NiAgCu2In2 (No. 187) by GGA-PBEsol (remark: doubtful: it includes the strain energy of another functional's geometry) -> energy of formation 0.10 eV/atom
Ba2Zr2Ge3O12 (No. 148) by GGA-PBEsol -> energy of formation -2.53 eV/atom
Sn2Si4CGe5 (No. 156) by PET-OMat-S (machine-learned potential) -> energy of formation 0.34 eV/atom
BaEuNi4P4 (No. 12) by PET-OMat-S (machine-learned potential) -> energy of formation -0.80 eV/atom